{"compound": "HNEtMe adsorbed on bare Rh(111)", "system": "1.01 intact molecules per nm²", "method": "r2SCAN+rVV10", "shortest bond from adsorbate N to surface Rh [Å]": 2.16, "largest change in C-N bond length on adsorption [Å]": 0.033, "largest change in C-H bond length on adsorption [Å]": 0.010}